First-principles data

Compound	System	Functional	Remark	Result
oxygen vacancy (V_O) in the vicinity of the β-Ga2O3(-201)/amorphous SiO2 interface	3.0 Å into the amorphous SiO2 from interface 1, at a site bonded to 2 Si	r²SCAN	one site in one model; not converged with the cell's size; the same calculation in HSE06 missed its lab check	(+2/0) charge transition level above the VBM of β-Ga2O3 2.05 eV
Ga vacancy near the interface of amorphous Al2O3 on β-Ga2O3(-201)	2.3 Å into the β-Ga2O3 from interface 1	r²SCAN	one site in one model; the same calculation in HSE06 missed its lab check	(-1/-2) charge transition level above the VBM of β-Ga2O3 1.11 eV; (-2/-3) charge transition level above the VBM of β-Ga2O3 1.37 eV